[r²SCAN+rVV10] alpha-Cr(311) surface, 11.5 Å film: calculated band gap = 0.00 eV; vs expt.: bulk Cr (bcc, Im-3m): band gap = 0 eV (a metal, no gap)
[MACE-MPA-0 (machine-learned potential)] CaAlSi [I41md]: volume = 22.1 Å³/atom